HSE06 predicts that Al2InBNP3 (Cm) has a hole effective mass (harmonic mean over directions) of 0.292 mₑ and an E_mix (ref. Al3BNP3 and In3BNP3, both Cm) of -68.57 meV per atom.
r2SCAN+SOC predicts that AlAsGa6Sb6 (No. 44) (+1% axial strain along [100] at fixed cross-section) has a calculated minimum direct band gap of 0.354 eV.
PBEsol predicts that Al2Ga2P3Sb (No. 38) has a bulk modulus B of 74 GPa.
PET-OMat-S (machine-learned potential) predicts that AuIn2Ni (No. 160) (lattice parameters set to NiAuAg2 values) (remark: without LO-TO splitting) has a highest-frequency Γ mode without LO–TO splitting of 275 cm-1.
PET-MAD-S 1.6 (machine-learned potential) predicts that Fr2H6K3Rb (No. 8) has a polycrystalline shear modulus in the Voigt-Reuss-Hill approximation of 9.31 GPa, a Hill-averaged Young's modulus of 22.97 GPa, a highest Γ-point phonon frequency of the simulation cell of 729.8 cm-1, an E_mix (ref. FrK2H3 and FrRb2H3, both P-3m1) of 1.304 meV per atom, a Poisson's ratio (Voigt–Reuss–Hill average) of 0.234 and a speed of sound (longitudinal, polycrystalline) of 2.847 km/s.
r2SCAN gives Li3BrICl (Cc) a lattice constant a of 7.261 Å, a lattice parameter b of 12.51 Å, a unit-cell parameter c of 7.225 Å, a mass density of 2.825 g cm⁻³, a mean distance to the closest neighbouring atom of 2.470 Å and an interaxial angle β in the conventional cell of 109.6 degrees.
RPA@r2SCAN gives Pt2Mo-type Ni2V (No. 71) a ΔE_f of -0.23 eV per atom.
PET-OMat-S (machine-learned potential) predicts that Cd2CsKP2 (No. 164) has a stiffness matrix element C44 of 11.25 GPa, a Poisson's ratio (Voigt–Reuss–Hill average) of 0.235, a speed of sound (longitudinal, polycrystalline) of 3.533 km/s, a transverse acoustic velocity v_T in polycrystalline form of 2.079 km/s and a θ_D from the mean sound velocity of 217.7 K.